Computed values

[HSE06] 4H-SiC in P63mc, Be on Si's site next to Ti on Si's site, in its lowest form at each charge (remark: not checked against measurements): relaxation volume in charge state -1 with the Fermi level at the valence band maximum = 4.7 Å3, relaxation volume for q = -1, E_F at the CBM = 4.3 Å3, biaxial strain coefficient of the formation energy ((001) plane, tensile strain positive) in charge state -1, Fermi energy at the valence-band maximum = -140 meV/%, lowest slope of formation energy vs. tensile strain among defect orientations, uniaxial stress along [100], charge -1, Fermi level at the valence band maximum = -66 meV/%, max. dE_f/dε over orientations (uniaxial stress ∥ [100], tensile ε > 0, q = -1, E_F = E_VBM) = -45 meV/%